* TS2 for the aqueous H2O2 oxidation of the In-P bond in the InCl2(H2O)-PH2 cluster model of InP, 3 further explicit waters, etchant at 1 mol/L, multistep oxidation; at this point: In-O forms and H transfer: ωB97M-V/SMD//B3LYP-D4 Wiberg bond order (WBO) of the forming indium–oxygen bond 0.18